formula & case & method & remark & transition-state energy referenced to the reactants at infinite separation [eV] \\
\hline
amorphous SiO2 with 4.1 OH per nm² & reaction CF3C2H4SH → C3H4F3S* + H* (by S-H scission, opening one of the surface's Si-O bonds), 1.45 nm² cell & ωB97M-V//r2SCAN+rVV10 with a CCSD(T) cluster correction & r2SCAN+rVV10 missed its lab check on barriers; a lower path may exist; one patch of a glass that a learned potential made; the slab has a lower form & 1.04 \\